{"formula": "NdNiSb2", "sg": "P4/nmm", "case": "(101) surface", "xc": "RPBE", "remark": "on (101), C next to Nd, Ni and Sb, O to Nd", "Ea(CO(g) dissociative adsorption, RPBE) [eV]": 0.84, "RPBE energy barrier for CO dissociation from the molecularly adsorbed state [eV]": 2.10, "ETS for CO dissociation in RPBE [eV]": 0.84}
{"formula": "(001) monoclinic Zr5Ir3Au7 surface", "sg": "Cm", "xc": "RPBE", "remark": "on the ZrIrAu side of (001), C next to Au, Ir and Zr, O to Zr", "Ea(CO(g) dissociative adsorption, RPBE) [eV]": 0.85, "RPBE energy barrier for CO dissociation from the molecularly adsorbed state [eV]": 2.52, "ETS for CO dissociation in RPBE [eV]": 0.85, "E_ads(dissociated CO, adjacent fragments, RPBE) [eV]": 0.54}